Within r2SCAN+rVV10, the reaction Br(g) → Br(surface) on Br-covered Cu(111) at a coverage of 18.2 Br atoms/nm², starting from the clean surface (in-plane supercell area: 0.66 nm2) (remark: this method missed its lab check; a rebuilt layer, which a real surface needn't reach) is found to have a ΔE_r averaged over coverage from 0 to this value of -2.33 eV.
Within r2SCAN+rVV10, the reaction H(g) → H(surface) on H-covered Al(110) at a coverage of 8.9 H atoms/nm², starting from the clean surface (in-plane supercell area: 0.90 nm2) (remark: this method missed its lab check; a rebuilt layer, which a real surface needn't reach) is found to have a ΔE_r averaged over coverage from 0 to this value of -2.36 eV.